Simulation summary

ordered Sn0.5Ge0.5S2 in I-4, (100) slab; DFT-r2SCAN; E_surf: 0.4 J/m2
Pd4Se in P-421c, (210) slab; DFT-r2SCAN; E_surf: 1.2 J/m2
LuScN2 in R-3m; DFT-r2SCAN; volume per atom: 12 Å^3/atom
Dy2Co2In in Cmmm, neutral missing In atom (VIn), In-rich growth conditions; DFT-r2SCAN; energy of formation: 2.3 eV
IrB2 in Pmmn; DFT-PBEsol; ΔHf: -0.1 eV atom⁻¹
antipovite (Cu5O2(PO4)2); DFT-r2SCAN; ΔHf: -1.4 eV atom⁻¹
Mn4Co5Zn in P4/mmm; DFT-r2SCAN (remark: the magnetic order is undecided); net magnetization: 0.0 μ_B/atom
MnNb8Mo3O32 in P1; DFT-r2SCAN; calculated density: 4.33 g/cm³; ΔE vs. competing phases: 71 meV atom⁻¹; atomization energy per atom: 6.17 eV atom⁻¹
MgNi4O8 in R-3m; DFT-r2SCAN; ΔHf: -1.3 eV atom⁻¹
Sr2ZnAsN in P21/m; r²SCAN+rVV10; shear modulus G: 37 GPa; Young's modulus: 91 GPa
Hf(CN2)2 in Pbcn; r²SCANh; computed band gap Eg: 3.8 eV
Zr2NiAs in P21/m; DFT-r2SCAN; volume per atom: 18 Å^3/atom
Zr3Cd3O in Fd-3m; r²SCAN+rVV10; calculated density: 8.18 g/cm³; ΔE vs. competing phases: 39 meV atom⁻¹; atomization energy per atom: 4.46 eV atom⁻¹; N(EF): 0.54 per eV per atom
Sr2CrReO6 in Fm-3m; DFT-r2SCAN; shear modulus G: 98 GPa; Young's modulus: 250 GPa
Hf14ZrMoO32 in P1, (010) surface; DFT-r2SCAN; E_surf: 1.6 J/m2
LiSrN in Pnma; DFT-r2SCAN; compression modulus: 61 GPa
Ni5SiB in P4/mmm; DFT-r2SCAN; elongation of the equilibrium crystal habit: 1; flatness of the equilibrium crystal habit: 1.04; surface area fraction of the dominant form on the equilibrium crystal shape: 30 %; weighted surface energy of the Wulff shape: 2.383 J/m2; E_f of a 5 nm nanoparticle: -0.160 eV atom⁻¹; sphericity of the equilibrium crystal shape: 0.96
RuB in P-6m2; DFT-PBEsol; net magnetization: 0.0 μ_B/atom
Ruddlesden-Popper Sr2IrO4; r²SCAN+rVV10; shear modulus G: 55 GPa; Young's modulus: 146 GPa
Tl4GeS4 in Cc, (010) slab; RPBE (remark: relaxed again to a b axis 19% longer than its try's); H adsorption energy (RPBE): 1.19 eV
Sc3Sb2Te in Immm; r²SCAN+rVV10; surface energy of the most stable facet and termination: 0.68 J/m2; work function of the most stable termination of the lowest-energy surface: 3.63 eV
LiSmCu2P2 in P-3m1; PBEsol with Hubbard-I f levels; computed band gap in the Hubbard-I approximation (zero or set by a 4f level): 0.00 eV
Cs2MgBr4 in Pnma; DFT-r2SCAN; calculated density: 3.59 g/cm³; ΔE vs. competing phases: 6 meV atom⁻¹; atomization energy per atom: 3.13 eV atom⁻¹
Ta2CoB2 in P4/mbm; DFT-r2SCAN; ΔHf: -0.7 eV atom⁻¹